Calculated properties

At the r2SCAN level, an In atom (bonded to 6 O; 2.55 Å from the defect) at interstitial H (charge -1; as a hydroxyl; nearest metals In at 2.5 Å, In at 2.5 Å, In at 2.8 Å, Zn at 2.8 Å and In at 3.0 Å) in non-crystalline InGaZnO4 formed by cooling at 270 kelvin per picosecond (remark: not checked against measurements; a learned potential made the glass; metals trap two of the electrons, and in HSE06 such forms are almost never as stable as charge +1; without the cell's charged background, about 0.2 eV higher per unit of positive charge; with the core hole its sign may differ) shows an initial-state In 1s core-level shift (CLS) from the mean In binding energy in the defect-free film of -0.09 eV and a ΔE_B(In 1s, initial state) with respect to the same site in the defect-free cell of -0.04 eV.